formula, case, theory, remark, 2D density of Ti(film)···Al(electrode) close contacts [per nm²], shortest Ti(film)–Al(electrode) distance [Å], ⟨d⟩ of Ti(film)–Al(electrode) contacts [Å]
(001)-oriented ferroelectric BaTiO3 film (P4mm) sandwiched between short-circuited nickel-terminated NiAl(001) electrodes, "16 cation planes thick, ending in TiO2 below and BaO above, CsCl-type NiAl strained to fit the film, abrupt single-domain model, polarized toward the top interface, at the interface that the polarization points away from", r2SCAN+rVV10, not checked against measurements, 6.4, 3.35, 3.35